Simulation summary

Crystal  Symmetry  Case  Theory  Remark  Result
Sr2PdTeO6  No. 12  -  hybrid DFT (HSE06)  -  lattice constant a 10.79 Å; lattice constant b 5.383 Å; lattice constant c 5.070 Å; β of the conventional cell 110.7 °
AgZn7Ga4  No. 164  neutral Ag-on-Zn antisite (Ag(Zn)) (site 2 of 4), 48-atom cell  DFT (r2SCAN)  -  mean outward shift of the defect site's first shell of neighbours 0.024 Å; largest shift of a host atom 0.057 Å
W2B(101) slab  No. 140  3.6 Å film  AM05  doubtful: it includes the strain energy of another functional's geometry  surface energy 3.8 J/m2
TaCl3Br  No. 71  neutral Br monovacancy (V(Br)), 30-atom cell  HSE06+D3(BJ)  -  computed widest gap near the Fermi level 1.216 eV; computed gap between filled and empty levels 1.130 eV; net spin moment of the cell 1 μB; largest spin moment on one atom 0.195 μB